DFT results

With rev-vdW-DF2, we obtain for the reaction AlI3* → AlI2* + I* on Al-terminated θ-CuAl2(001) precovered with 3.8 (Cp) per nm² (periodic surface cell of 1.83 square nanometres) (remark: this method missed its lab check on clean surfaces' barriers; the surface itself rearranges; the search may have missed a lower arrangement of the layer; no saddle, and the path may rise further) an energy of the proposed path's top above the adsorbed reactant of 1.70 eV.